First-principles data

* bare RuAl(110), ordered monolayer of the carboxylic acid C9H18O2 (R-COOH → RCOO* + ½ H2, R = octyl): BEEF-vdW on rev-vdW-DF2 geometries (remark: not checked against measurements; r2SCAN+rVV10's magnetism here may be an artefact; a small difference, which magnifies errors) reaction energy per added molecule (on going from 3.19 to 3.99 per nm², negative if favourable) -1.9 eV, reaction energy per added molecule (on going from 3.99 to 5.32 per nm², negative if favourable) -0.7 eV
* clean RuO2(110) surface, ordered monolayer of the sulfonic acid C6H6O3S (R-SO3H → RSO3* + H*, R = phenyl, H* on a surface anion): BEEF-vdW on rev-vdW-DF2 geometries (remark: not checked against measurements; r2SCAN+rVV10's magnetism here may be an artefact; a small difference, which magnifies errors; at one density or more, without spin, though the layer may be magnetic) reaction energy per added molecule (on going from 2.55 to 3.40 per nm², negative if favourable) -0.9 eV